We ran HSE06 on a Si dangling bond (backed by three Si, a centre of the Pb family) near the interface of SiO2 on (111) silicon (model 2) (d_int = 1.1 Å (in Si, from interface #2)) (remark: one site in one model; shallow levels aren't counted) and found that its preferred charge state for a Fermi level at the Si valence-band edge is 1 e and its equilibrium charge state at E_F = E_C in Si is -1 e.
When a Si dangling bond (backed by two Si and one O) near the interface of HfO2/SiO2 on Si(001) (0.6 Å into the Si from interface 1, the upper (001) face of Si against SiO2) is calculated with HISS (remark: one site in one model; shallow levels aren't counted), the preferred charge state for a Fermi level at the Si valence-band edge is 1 e and the equilibrium charge state at E_F = E_C in Si is 0.00 e.
We ran r2SCAN on the oxygen vacancy with added hydrogen near the interface between Si4O5N2 and (001) silicon (a-Si4O5N2 side of interface 1, d = 0.3 Å) (remark: one site in one model; shallow levels aren't counted; its depth differs with its charge) and found that its preferred charge state for a Fermi level at the Si valence-band edge is 1 e and its equilibrium charge state at E_F = E_C in Si is -1 e.
When interstitial H near the interface of Hf0.5Zr0.5O2/SiO2 on Si(001) (1.6 Å into the amorphous SiO2 from interface 1, the upper (001) face of Si against SiO2, bonded to 1 Si at charge +1, bonded to 1 Si at charge -1) is calculated with TASK (remark: one site in one model; shallow levels aren't counted; probably a metastable form; its depth differs with its charge), the preferred charge state for a Fermi level at the Si valence-band edge is 1 e and the equilibrium charge state at E_F = E_C in Si is -1 e.